Simulation summary

* Cd4Hg2SSe5 in Cm, neutral Cd vacancy (site 3 of 4), 36-atom cell: r²SCAN mean radial shift ⟨Δr⟩ of the defect's first neighbours (negative if inward) -0.156 Å, largest atomic shift in the host crystal 0.220 Å
* SnSiO₄ in Cmmm, No. 65: PBE volume per atom 10.3 Å3/atom
* AlInP₂ in P4̄m2, No. 115: PBE G_Hill 38.38 GPa, Young's modulus E in the Hill approximation 97.67 GPa, energy relative to the composition-weighted average of InP and AlP in their F4̄3m forms 14.53 meV atom⁻¹, Poisson's ratio (Hill) 0.272, longitudinal wave speed cL in a polycrystal 5.826 km s⁻¹, polycrystalline shear wave velocity 3.259 km s⁻¹
* lutetium disilicate in C2/m, No. 12: MACE-MPA-0+D3(BJ) (machine-learned potential) formation energy from the elements -3.52 eV/atom